{"compound": "Al3 As1 B2 Sb4", "space_group": "Imm2", "method": "MACE-MPA-0 (machine-learned potential)", "formation energy per atom [eV/atom]": 0.14}